Simulation summary

RuCo3NiAg3 (space group P1), P1 order with 53% unlike pairs; HSE; density of states within about 0.4 eV of the Fermi energy: 0.306 states/eV per atom; spin polarization around the Fermi energy: -2.31 %; largest local magnetic moment (spin contribution): 2.223 μB
ZrNb3Si2 (space group Fmm2); GGA-PBEsol; theoretical band gap: 0.0 eV
Au2 Bi2 Na1 Rb3 (space group Pm, No. 6); r²SCAN; E_form: -0.5 eV atom⁻¹
ScAgAlSn (space group Pmmm); OFR2; E_form: -0.4 eV atom⁻¹
Co8 Hf1 Nb3 Ru4 (space group Pm-3m, No. 221); HSE; net magnetization: 1.2 μB per atom
S3 Sn2 Te3 Zr1 (space group P3m1, No. 156); r2SCAN+rVV10; density of states within about 0.2 eV of the Fermi energy: 0.202 states/eV per atom
Ca2 Cu1 Fe1 O4 (space group Cmmm, No. 65); r²SCAN; volumetric mass density: 4.563 g/cm3; mean nearest-neighbour distance: 2.048 Å; cell length a: 6.359 Å; b lattice parameter: 7.817 Å; unit cell dimension c: 3.859 Å; average nearest-neighbor distance at the 4-coordinate Fe site: 1.896 Å
As1 Au1 Se2 Y4 (space group P2/m, No. 10); BEEF-vdW; density of states within about 0.4 eV of the Fermi energy: 0.562 states/eV per atom
Mn1 S3 Se3 Ti2 (space group Cm, No. 8); DFT-LDA (remark: doubtful: it includes the strain energy of another functional's geometry); E_form: -1.1 eV atom⁻¹
Mn3 Ru1 Si4 Y2 (space group P-4m2, No. 115); r²SCAN (remark: without LO-TO splitting); ω_max(Γ): 374 cm-1
C1 Er1 Ge1 Ru2 (space group Cmcm, No. 63); GGA-PBEsol; density of states within about 0.2 eV of the Fermi energy: 1.792 states/eV per atom; spin polarization around the Fermi energy: -68.91 %; largest local magnetic moment (spin contribution): 2.598 μB
rhombohedral vanadium(III) oxide; WC; net magnetization: 0.5 μB per atom
Ge4 S1 Se2 Te1 (space group R3m, No. 160); r2SCAN+rVV10+SOC (remark: doubtful: the gap is so narrow that the bands may be inverted); effective mass of electrons: 0.28 m0
Ge1 P8 Sn3 Sr8 (space group P1, No. 1), on the lattice of Ba8Sn3GeP8; r²SCAN (remark: doubtful); effective mass of electrons: 0.55 m0
Rh8 Zr1 (space group I4/mmm, No. 139); GGA-PBEsol; density of states within about 0.2 eV of the Fermi energy: 1.369 states/eV per atom
C2H8N6NiS2 (space group P21/c, No. 14), at 2 GPa; optB88-vdW (remark: doubtful); effective mass of electrons: 2.58 m0
SeO2 (space group P42/mbc); HSE06+D3(BJ); theoretical band gap: 5.0 eV
Fe1 Ni7 (space group P-6m2, No. 187); GGA-PBEsol; elastic tensor component C44: 71.82 GPa; isotropic Poisson ratio (VRH): 0.318; longitudinal wave velocity of the polycrystalline aggregate: 6.175 km s⁻¹; polycrystalline transverse sound velocity: 3.191 km s⁻¹; θ_D^el: 485.6 K
F6 H1 Pd1 (space group C2/m, No. 12), +1.5% biaxial strain in the (001) plane; r2SCAN+D3(BJ); energy difference ΔE with respect to the unstrained lattice: -0.340 meV atom⁻¹; ⟨σ_∥⟩ (tension positive): 0.569 GPa
Co1 Ta1 (space group Pmma, No. 51); WC; volume per atom: 14 Å^3/atom
Mn1 Pd5 (space group Cmmm, No. 65); r²SCAN; volumetric mass density: 10.89 g/cm3; mean nearest-neighbour distance: 2.747 Å; cell length a: 3.892 Å; b lattice parameter: 11.79 Å; unit cell dimension c: 3.903 Å; average nearest-neighbor distance at the 12-coordinate Mn site: 2.754 Å
PtGeNiSi3 (space group Pm), on the lattice of PtPdNiSi3; HSE; theoretical band gap: 0.0 eV
Co4Pt5Cd (space group P4/mmm), on the lattice of Co4Pt5Zn; r²SCAN; density of states within about 0.2 eV of the Fermi energy: 0.709 states/eV per atom; spin polarization around the Fermi energy: -60.59 %; largest local magnetic moment (spin contribution): 2.167 μB; orbital magnetic moment of the most magnetic element: 0.106 μB
Mn3 Mo1 Te4 (space group P-43m, No. 215); GGA-PBEsol (remark: doubtful); net magnetization: 1.2 μB per atom
Hf4 Se5 Te5 Ti1 (space group P3m1, No. 156), -1.5% uniaxial strain along [1-100]; HSE; density of states within about 0.4 eV of the Fermi energy: 0.178 states/eV per atom
Ba2GeS3 (space group C2/c); r²SCAN; 50th-percentile optical transition energy: 4.920 eV
Be1 Ge1 P4 Sn1 Zn1 (space group Aem2, No. 39); GGA-PBEsol (remark: doubtful: it relaxed to a cell whose proportions differ from the given one's by over 8%); directionally averaged hole effective mass (harmonic mean): 0.213 m0; relative energy vs. I-4 ordering: 28.12 meV atom⁻¹
Cd2 Mg2 S5 Zn1 (space group Imm2, No. 44); GGA-PBEsol; extinction coefficient at 193 nm: 1.670
PdS2Br6 (space group P-1), on the lattice of PdSe2Br6; r2SCAN+D3(BJ); mean nearest-neighbour distance: 2.280 Å; average nearest-neighbor distance at the 3-coordinate S site: 2.246 Å
Fe5 Te8 (space group C2/m, No. 12), on the lattice of V5Te8; GGA-PBEsol (remark: doubtful); net magnetization: 0.6 μB per atom
Nb2 Ta6 Ti1 (space group P-3m1, No. 164); HSE; theoretical band gap: 0.0 eV
NaYSn2O6 (space group P4/mmm), on the lattice of NaLaSn2O6; HSEsol; theoretical E_g^dir: 3.717 eV